{"compound": "Ba2(CO3)F2", "space_group": "Pbcn, No. 60", "method": "r2SCAN", "rms displacement at 298 K (O, a) [Å]": 0.118, "rms displacement at 298 K (O, b) [Å]": 0.102, "rms displacement at 298 K (O, c) [Å]": 0.149, "rms displacement at 298 K (F, a) [Å]": 0.110, "rms displacement at 298 K (F, b) [Å]": 0.114, "rms displacement at 298 K (F, c) [Å]": 0.125}
{"compound": "GaAl2N3", "space_group": "Cc, No. 9", "method": "r2SCAN", "rms displacement at 298 K (N, a) [Å]": 0.059, "rms displacement at 298 K (N, b) [Å]": 0.059, "rms displacement at 298 K (N, c) [Å]": 0.060}
{"compound": "Ca2N2F", "space_group": "C2/c", "method": "r2SCAN", "rms displacement at 298 K (Ca, a) [Å]": 0.085, "rms displacement at 298 K (Ca, b) [Å]": 0.099, "rms displacement at 298 K (Ca, c) [Å]": 0.084, "rms displacement at 298 K (N, a) [Å]": 0.094, "rms displacement at 298 K (N, b) [Å]": 0.091, "rms displacement at 298 K (N, c) [Å]": 0.088}
{"compound": "CuPtTeO6", "space_group": "C2/c, No. 15", "method": "r2SCAN", "rms displacement at 298 K (Te, a) [Å]": 0.054, "rms displacement at 298 K (Te, b) [Å]": 0.056, "rms displacement at 298 K (Te, c) [Å]": 0.070, "rms displacement at 298 K (O, a) [Å]": 0.076, "rms displacement at 298 K (O, b) [Å]": 0.076, "rms displacement at 298 K (O, c) [Å]": 0.084}